- LaCa3Se4 (Cmmm): r2SCAN calculated electronic band gap 0.00 eV
- chalcopyrite ZnGeAs2, +1.6% [100] uniaxial strain: r2SCAN0 calculated electronic band gap 1.73 eV [experiment: unstrained ZnGeAs2 (chalcopyrite, I-42d): band gap 1.15 eV (at Γ)]
- InB2P2Sb (P3m1): r2SCAN volume 18.3 Å^3/atom
- CuCaSb2 (P4/nmm): PBEsol N(E) within ~0.2 eV of EF 0.423 states/eV per atom
- Fe3N (P-6m2): PBEsol+DMFT max. long-lived d moment (PM state) 1.386 Bohr magnetons, largest instantaneous d-shell magnetic moment 2.238 Bohr magnetons, effective mass enhancement 2.295
- Cd3Mg2Te5 (I-4m2): CHGNet 0.3.0 (machine-learned potential) stiffness matrix element C44 4.50 GPa, polycrystalline Poisson's ratio ν (Hill average) 0.453, polycrystalline longitudinal elastic wave velocity vl 2.942 km/s, vt (polycrystal) 0.866 km/s, Debye temperature derived from elastic moduli 89.49 K
- Cs2Hg2Se3 (C2/m): PBEsol (remark: doubtful: the gap is so narrow that the bands may be inverted) direction-averaged hole mass mh (harmonic mean) 0.272 m_0
- CrRb3O8 (I-42m): r2SCAN volume 15.9 Å^3/atom